Calculated properties

Q: What does DFT-r2SCAN give for vacancy-type Frank partial, Si core, with interstitial Si at the core, in hexagonal SiC (space group P6₃mc) (4H polytype, b = 1/4[0001], u = ⟨11-20⟩, stacking-fault plane (0001), lowest-energy core model found, linear defect density 1 per 12.3 Å) (remark: this method missed its lab check in Si; the core shifts or is rebuilt, so it depends on the defects' spacing)?
A: The binding energy to the dislocation (positive if they attract, Fermi level 0.57 eV above the valence band) is 5.45 eV and the binding energy to the dislocation (positive if they attract, Fermi level 1.74 eV above the valence band) is 7.20 eV.